NpUCs2S4 (#10) by r2SCAN+rVV10 → D(E_F) with spin-orbit interaction 0.19 per eV per atom